First-principles data

| Compound | Space group | Method | Remark | ΔH_mix relative to RhAl (P213) and RhGa (P213) [meV/atom] |
|---|---|---|---|---|
| Rh2AlGa | P21 | revTPSS | doubtful: it includes the strain energy of another functional's geometry | -1.124 |